Simulation summary

crystal	space group	functional	hole mass (harmonic mean over directions) [m_e]
Al2 Ga2 P3 Sb1	C2, #5	optB88-vdW	0.235
Zn3Ga2O6	R3m	r2SCAN+rVV10	1.114